Calculated properties

According to HSE12s, Ba₆CaMg (100) [I4/mmm] (thickness t = 9.5 Å) has a calculated energy gap of 0.00 eV. According to optB86b-vdW, Zn2Hg2S3Se [Pm] has a calculated energy gap of 0.19 eV.